formula & symmetry & system & method & remark & calculated minimum direct band gap [eV] \\
\hline
In$_{4}$SrBaO$_{8}$ & P$\bar{3}$1m, no. 162 & - & DFT (LDA) & - & 1.169 \\
InGa3P4 & Pm & at 6 GPa & LDA+SOC & - & 1.074 \\
barium tin tetrafluoride & No. 123 & - & DFT-PBEsol & - & 4.024 \\
CuInGeO4 & I-4 & - & DFT-HSE06 & doubtful & 0.987 \\
Bi$_{2}$Sb$_{2}$S$_{3}$Se$_{3}$ & R3m, no. 160 & - & DFT-r2SCAN & - & 0.693 \\
SnGe3S8 & P-4 & - & DFT-HSE06 & - & 3.396 \\
RbLiCl2 & P4/nmm & - & RS-DDH & - & 8.374 \\
CsSrCl3 & P4/mbm & - & DFT-PBEsol & - & 5.229 \\